| Compound | Symmetry | Theory | Volume [Å³ per atom] |
|---|---|---|---|
| ordered FrRb0.5K1.5H3 | Cm | r2SCAN+D3(BJ)-ATM+SOC | 26 |